{"formula": "ScAg2Zn", "sg": "Cmcm", "case": "(110) surface, 10.2 Å film", "xc": "SG4", "remark": "doubtful: it includes the strain energy of another functional's geometry", "surface energy σ [J m-2]": 1.17}
{"formula": "In4N3As", "sg": "P3m1, #156", "case": "(11-20) surface, film 3.7 angstroms in thickness", "xc": "r²SCAN+D3(BJ)-ATM", "remark": "doubtful: it includes the strain energy of another functional's geometry", "surface energy σ [J m-2]": 0.76}
{"formula": "RbZnP", "sg": "P-6m2, #187", "case": "(11-20) surface, film 6.1 angstroms in thickness", "xc": "r2SCAN", "surface energy σ [J m-2]": 0.50}
{"formula": "alpha-cristobalite GeO2", "sg": "P4_12_12, #92", "case": "(100) surface, film 5.0 angstroms in thickness", "xc": "HSE06", "surface energy σ [J m-2]": 0.53}
{"formula": "TaNb11", "sg": "Immm, #71", "case": "(001) surface, film 14.8 angstroms in thickness", "xc": "HSE06", "remark": "doubtful: it includes the strain energy of another functional's geometry", "surface energy σ [J m-2]": 2.38}
{"formula": "Hf2Rh2In", "sg": "P4/mbm", "case": "(100) surface, 11.3 Å film", "xc": "BLYP", "remark": "doubtful: it includes the strain energy of another functional's geometry", "surface energy σ [J m-2]": 1.30}
{"formula": "InGa4As2Sb3", "sg": "I-4m2", "case": "(100) surface, 8.5 Å film", "xc": "r2SCAN", "surface energy σ [J m-2]": 0.52}
{"formula": "Sc5Co4Cu", "sg": "P4/mmm, #123", "case": "(110) surface, film 6.5 angstroms in thickness", "xc": "HSE06", "remark": "doubtful: it includes the strain energy of another functional's geometry", "surface energy σ [J m-2]": 1.92}
{"formula": "V2MnRu3", "sg": "P4/mmm, #123", "case": "(101) surface, film 11.3 angstroms in thickness", "xc": "PET-OMat-S (machine-learned potential)", "remark": "not the ground state", "surface energy σ [J m-2]": 2.56}
{"formula": "Lu2TiO5", "sg": "Cmcm, #63", "case": "(001) surface, film 10.3 angstroms in thickness", "xc": "HSE03", "remark": "doubtful: it includes the strain energy of another functional's geometry", "surface energy σ [J m-2]": 1.42}
{"formula": "RbHS", "sg": "P21/m", "case": "(010) surface, 5.0 Å film", "xc": "PBEsol+D3(BJ)", "remark": "doubtful: it includes the strain energy of another functional's geometry", "surface energy σ [J m-2]": 0.32}
{"formula": "Sc2Cu2Zn3", "sg": "C2/m", "case": "(100) surface, 4.2 Å film", "xc": "HSE12s", "remark": "doubtful: it includes the strain energy of another functional's geometry", "surface energy σ [J m-2]": 1.30}
{"formula": "Ta2AlC", "sg": "R3m, #160", "case": "(11-20) surface, film 9.2 angstroms in thickness", "xc": "r2SCAN", "surface energy σ [J m-2]": 2.95}
{"formula": "RuAsSe", "sg": "P2_1/c, #14", "case": "(001) surface, film 5.7 angstroms in thickness", "xc": "PBEsol", "surface energy σ [J m-2]": 1.00}
{"formula": "Mg3Ge2", "sg": "P43212", "case": "(100) surface, 10.6 Å film", "xc": "r2SCAN", "remark": "doubtful: it includes the strain energy of another functional's geometry", "surface energy σ [J m-2]": 0.64}
{"formula": "Ca4Zn3In", "sg": "I4/mmm, #139", "case": "(100) surface, film 5.2 angstroms in thickness", "xc": "r2SCAN", "surface energy σ [J m-2]": 0.69}